## Pca2_1 ZrO2 (010) slab in vacuum (6 cation layers), c-polar, 2×1 surface cell (54 Å²), clean faces, 1 La_Zr + 1 H_i, both at the second cation layer
one-shot HSE06 on r²SCAN+rVV10 orbitals and geometries results
remark: not checked against measurements; the k-mesh can miss a band edge
ionization energy of the surface near the dopants: 8.69 eV
ionization energy at the surface far from the dopants: 8.76 eV
χ (dopant-side surface): 3.49 eV
surface electron affinity on the side of the slab furthest from the dopant atoms: 3.56 eV
theoretical E_gap (counting any surface states): 5.2 eV

## slab model of the orthorhombic Pbcn Hf0.5Zr0.5O2 (111) surface (free-standing, 8 cation layers), pristine surface, alternating planes of hafnium and zirconium, indexed using lattice parameters 4.9, 5.7 and 5.2 Å
r²SCAN+rVV10 results
remark: not checked against measurements; it may have no barrier to the lower form; only metastable; the k-mesh can miss a band edge
ionization potential (IP) at the face with the higher vacuum level: 7.03 eV
ionization energy of the surface with the lower vacuum level: 6.78 eV
E_vac − E_CBM at the surface with the higher vacuum level: 2.88 eV
electron affinity of the surface with the lower vacuum level: 2.63 eV
theoretical E_gap (counting any surface states): 4.2 eV

## a free-standing (01-11) film of 6 cation layers cut from hexagonal (P-3m1) La2O3, indexed on a 3.9 × 3.9 × 6.1 Å cell, 2×1 cell, with 3 × (O replaced by 2 F) on each face per 55 Å² cell
one-shot HSE06 on r²SCAN+rVV10 orbitals and geometries results
remark: not checked against measurements; the k-mesh can miss a band edge
mean IE of the two faces: 7.26 eV
depth of the conduction band minimum below the vacuum level, averaged over both faces: 1.75 eV
theoretical E_gap (counting any surface states): 5.5 eV

## a free-standing (001) film of 10 cation layers cut from rutile (P42/mnm) TiO2, 2×2 cell, with 2 × (3 O replaced by 2 N) on each face per 84 Å² cell
one-shot HSE06 on r²SCAN+rVV10 orbitals and geometries results
remark: this method missed its lab check; the k-mesh can miss a band edge
bulk-referenced ionization potential on the side with the higher vacuum level: 7.00 eV
ionisation energy I from bulk Ev at the face with lower E_vac: 6.58 eV

## Pca2_1 HfO2 (100) slab in vacuum (6 cation layers), 1×2 surface cell, polar axis c, bare, 1 Ba on the Hf sublattice and 1 O vacancy per 51 Å² cell, defects in the middle layers
r²SCAN+rVV10 results
remark: not checked against measurements; the k-mesh can miss a band edge
ionization potential (IP) at the face with the higher vacuum level: 7.67 eV
ionization energy of the surface with the lower vacuum level: 6.72 eV
E_vac − E_CBM at the surface with the higher vacuum level: 4.23 eV
electron affinity of the surface with the lower vacuum level: 3.28 eV
theoretical E_gap (counting any surface states): 3.4 eV

## freestanding HfO2 thin film with (111) orientation and 5 cation layers derived from the R3 bulk structure, indexed on a 5.1 × 5.1 × 5.1 Å cell, with 2 × (O replaced by 2 F) on each face per 44 Å² cell, faces named by its polarization as cut
one-shot HSE06 on r²SCAN+rVV10 orbitals and geometries results
remark: not checked against measurements; the film left that phase as it relaxed, and what it became depends on the search; the k-mesh can miss a band edge
ionization potential E_vac − E_VBM at the positively polarized surface: 10.21 eV
VBM depth below the vacuum level of the negative polar face: 10.21 eV
P+ surface electron affinity: 3.51 eV
electron affinity (negative polarization face): 3.51 eV
theoretical E_gap (counting any surface states): 6.7 eV

## a free-standing (111) film of 6 cation layers cut from cubic (fluorite, Fm-3m) CeO2, 1×2 cell, bare, doped with 2 Gd for Ce and 1 O vacancy per 102 Å² cell, dopants in the middle layers
r²SCAN+rVV10 results
remark: not checked against measurements; the k-mesh can miss a band edge; 4f levels left out
ionization potential (IP) at the face with the higher vacuum level: 6.62 eV
ionization energy of the surface with the lower vacuum level: 6.51 eV
E_vac − E_CBM at the surface with the higher vacuum level: 4.56 eV
electron affinity of the surface with the lower vacuum level: 4.44 eV
theoretical E_gap (counting any surface states): 2.1 eV

## Pca2_1 ZrO2 (001) slab in vacuum (6 cation layers), polar axis: c, cell: 1x2 (53 Å²), adsorbates per cell: 2 each of OH⁻ (positive face) and H⁺ (negative face), dopants per cell: 2 Sc on Zr sites (middle layers), O vacancies per cell: 1
one-shot HSE06 on r²SCAN+rVV10 orbitals and geometries results
remark: not checked against measurements; the doped film is only metastable; includes a lasting rearrangement of the host; sensitive to the arrangement of H; the k-mesh can miss a band edge
ionization potential E_vac − E_VBM at the positively polarized surface: 7.36 eV
VBM depth below the vacuum level of the negative polar face: 7.82 eV
P+ surface electron affinity: 2.16 eV
electron affinity (negative polarization face): 2.62 eV
theoretical E_gap (counting any surface states): 5.2 eV

## Pca2_1 HfO2 (111) slab in vacuum (6 cation layers), polar axis along c, 1×2 supercell (90 Å²) with 2 OH⁻ adsorbed on the positive surface and 2 H⁺ on the negative surface, 2 Y substituting for Hf and 1 oxygen vacancy, dopants in the outermost cation layer of the positive polar surface
r²SCAN+rVV10 results
remark: not checked against measurements; sensitive to the arrangement of H; the k-mesh can miss a band edge
ionization potential E_vac − E_VBM at the positively polarized surface: 6.66 eV
VBM depth below the vacuum level of the negative polar face: 6.30 eV
P+ surface electron affinity: 1.92 eV
electron affinity (negative polarization face): 1.56 eV
theoretical E_gap (counting any surface states): 4.7 eV

## cubic GaN (100) slab model (rock salt, Fm-3m, 8 cation layers, no substrate), 2×2 supercell, 3 H2O adsorbed on each surface per 36 Å² cell
r²SCAN+rVV10 results
remark: not checked against measurements; it may have no barrier to the lower form; sensitive to the arrangement of H; only metastable; the k-mesh can miss a band edge
mean IE of the two faces: 4.81 eV
depth of the conduction band minimum below the vacuum level, averaged over both faces: 3.33 eV
theoretical E_gap (counting any surface states): 1.5 eV

## a free-standing (111) film of 6 cation layers cut from polar orthorhombic (Pca21) Hf0.5Zr0.5O2, polar axis c, Hf and Zr in alternate planes, with 1 × (OH⁻ added on the positive face and H⁺ added on the negative face), doped with 2 La for Hf and 1 O vacancy per 45 Å² cell, dopants in the outermost cation layer at the polarization's negative face
one-shot HSE06 on r²SCAN+rVV10 orbitals and geometries results
remark: not checked against measurements; sensitive to the arrangement of H; the k-mesh can miss a band edge
ionization potential E_vac − E_VBM at the positively polarized surface: 7.34 eV
VBM depth below the vacuum level of the negative polar face: 6.10 eV
P+ surface electron affinity: 1.97 eV
electron affinity (negative polarization face): 0.73 eV
theoretical E_gap (counting any surface states): 5.4 eV